{"formula": "6-atom Zn cluster on clean beta-phase Mo2N(001)", "case": "no reaction with the surface", "xc": "r2SCAN+rVV10", "remark": "this method missed its lab check; the slab's magnetism may be an artefact", "relative energy of the upright or heaped isomer with respect to the flat-lying isomer [eV]": 1.19}